## amorphous InGaZnO<sub>4</sub> generated with a cooling rate of 270 K/ps, O atom (bonded to 1 In and 2 Ga at 1.85 to 2.11 Å), defect-free quenched configuration #8
LAK on r2SCAN geometries results
remark: such values missed their lab check; a learned potential made the glass
C_Q(¹⁷O): 4.90 MHz